crystal	symmetry	case	functional	remark	result
non-crystalline In2O3	-	O atom (bonded to 4 In; 3.38 Å from the defect) at an O vacancy holding two H (charge +2; as one H on metal and a hydroxyl; the missing O was bonded to 4 In; nearest metals In at 2.0 Å, In at 2.3 Å, In at 2.4 Å, In at 3.0 Å and In at 3.7 Å)	HSE06 on r²SCAN geometries	such values missed their lab check; a learned potential made the glass	C_Q (e²qQ/h) of ¹⁷O 2.25 MHz
the reaction CH2C* → CHC* + H* on N-terminated ε-TaN(10-11)	-	-	RPBE//rev-vdW-DF2	not checked against measurements	Δ_rE for separately adsorbed species -0.18 eV
Ge-doped t-Hf0.5Zr0.5O2 (P42/nmc, 25% Ge on cation sites)	-	zero pressure, one Hf12Zr12Ge8O64 SQS	LDA	the same calculation in r2SCAN+rVV10 missed its lab check; the tetragonal cell is distorted, and is tetragonal only on average; the cell is held, and may deform if free; the atoms moved further after the cell was relaxed, which leaves some stress	mean static relative permittivity at constant strain 30.7; smallest principal static relative permittivity, strain-clamped 18.0; middle principal static relative permittivity at fixed strain 32.3; highest principal static k value at fixed strain 41.7
polar orthorhombic (Pca21) Hf0.5Zr0.5O2 with La on 12.5% of the cation sites, Ge on 6.25% of the cation sites and compensating vacancies on 3.12% of the O sites	-	stress-free, one quasi-random Hf13Zr13La4Ge2O62 cell, lowest unconstrained path found for polarization reversal in 32 formula units	PBEsol	not checked against measurements	polarization reversal barrier 89.3 meV per formula unit
clean InAs(110)	-	reaction Si (adatom) + In (top layer) → Si (top layer) + In (adatom) (an adatom's exchange into the top layer), 1.57 nm² cell	transition-state theory on RPBE//r²SCAN+rVV10	not checked against measurements	log10 of the rate coefficient for crossing the barrier, in s⁻¹, at 400 °C 10.9; log10 of the rate coefficient for crossing the barrier, in s⁻¹, at 550 °C 11.2; log10 of the rate coefficient for crossing the barrier, in s⁻¹, at 700 °C 11.4
[Zn(C2H7NO)(H2O)4]²⁺(aq)	-	octahedral, singlet, ligand bound by 1 alcohol OH and 1 amine N, protonated at coordinated alcohol O; ligand, in any protonation state: ethanolamine	ωB97M-V/SMD//B3LYP-D4 with no outer waters	-	IAO net charge q(Zn) 1.55 e; intrinsic atomic orbital charge on the ethanolamine ligand 0.18 e; average intrinsic atomic orbital (IAO) charge per coordinated water molecule 0.07 e; IAO charge on the most positive H 0.436 e
Ge-alloyed polar Pca2₁ Hf0.5Zr0.5O2 with Ge on 6.25% of cation sites	-	(001) film, biaxial strain ε = -1%, one quasi-random cation arrangement in a Hf15Zr15Ge2O64 cell	r²SCAN+rVV10	-	ECN of O 3.3; d_mean(O), bond length 2.106 Å
ethyl mercaptan adsorbed on the clean (0001) surface of cobalt	-	non-dissociative adsorption, θ = 1.19 nm⁻²	r²SCAN+rVV10	at best metastable, as a reacted form is lower in r2SCAN+rVV10	q_ads (Bader, net) -0.07 e; Δφ upon adsorption -1.37 eV; absolute net spin population of the adsorbate from Hirshfeld analysis 0.04 μ_B
NiSi	Pnma	S migration by the interstitial mechanism, at rest S takes a site of Ni and pushes that atom out, at the highest saddle for diffusion in three dimensions, S next to 3 Ni and 3 Si, host Ni displaced off the lattice sites	r2SCAN	-	S LVM energy (lowest of 3 modes, fixed host) 31 meV; intermediate ħω of the three localized S modes in a rigid host lattice 45 meV; highest vibrational mode energy ħω of S (host atoms fixed) 49 meV
Ag at the Σ9 symmetric tilt GB in bcc Mo with boundary plane (221) and tilt axis [1-10]	-	solute coverage 1.12 atoms/nm²	PBEsol	the same calculation in r2SCAN missed its lab check	segregation energy at the most favorable segregation site, referenced to the lowest-energy bulk Mo site (negative means segregation is favorable) -1.06 eV
a-Si3N4 with 4.3 NH2/nm² and 4.3 NH/nm²	-	reaction C3H8Cl2NSi* + H* → C3H9Cl2NSi at a full inhibitor layer of trichloro(propyl)silane (bound by Si(nPr)Cl3 + H* → SiC3H7Cl2* + HCl; 2.6 per nm²), cell footprint 1.16 nm²	optB88-vdW//r²SCAN+rVV10	r2SCAN+rVV10 missed its lab check on layers' densities and losses; its edge-sharing tetrahedra may be unusually reactive; one patch of a glass that a learned potential made; other bonds change too; the slab has a lower form	ΔE_r (products adsorbed on the surface) 2.02 eV; overall reaction energy to the desorbed, non-interacting products 3.20 eV; energy cost of desorbing the volatile by-product 1.18 eV
amorphous Al2O3 with 7.2 OH per nm²	-	full inhibitor layer of 1,3-dimethylimidazol-2-ylidene (bound by IMe → IMe*), 1.11 nm² cell, 0.9 molecules per nm²	transition-state theory on HSE06-D3(BJ)//r²SCAN+rVV10	r2SCAN+rVV10 missed its lab check on layers' densities and losses; one more molecule would fit; one patch of a glass that a learned potential made; the slab has a lower form	log10(k_des/s⁻¹) for molecular desorption at 150 °C -2.7; log10(k_des/s⁻¹) for molecular desorption at 250 °C 1.3; log10(k_des/s⁻¹) for molecular desorption at 350 °C 4.0; log10(k_des/s⁻¹) for molecular desorption at 450 °C 5.9
yttrium substituted on the hafnium site at the 180° domain wall on (110) in ferroelectric Pca2_1 Hf0.5Zr0.5O2	-	with the tetragonal pattern reversed and the polar layers in register, cations ordered in planes that alternate along c, charge -1, defect at (0.5, 0.5, 0) of the non-polar parent's cell, one defect per 74 Å² of wall, wall moving with oxygen crossing the cation plane	r²SCAN on r²SCAN+rVV10 geometries	not checked against measurements; depends on the cell's width	activation energy for motion of an equal area of pristine domain wall 0.262 eV
C	Fd-3m	Mo on C's site, neutral, 2 unpaired electrons	HSE06	from a small supercell, whose images affect the defect strongly	isotropic on-site force constant of Mo 41.6 eV/Å²
alpha-quartz SiO2	P3221	vacancy of Si next to interstitial H, charge 0, spin 1/2, about C1 symmetry, nucleus: Si with 4 O at 1.60 to 1.61 Å, 4.09 Å from the atom with the most spin	PBEsol on HSE06 geometries	the isotropic part lacks core polarization	²⁹Si isotropic hf coupling (A_xx + A_yy + A_zz)/3 -0.56 MHz; anisotropic HF interaction constant b for ²⁹Si (defined by A∥ = a + 2b) -0.25 MHz
Mo(NH3)F5 on Mo/N-terminated β-Mo2N(001)	-	-	r²SCAN+rVV10//rev-vdW-DF2	the same calculation in rev-vdW-DF2 missed its lab check	ΔE_f [Mo(s), HF(g), NH3(g), H2(g) reference] -6.78 eV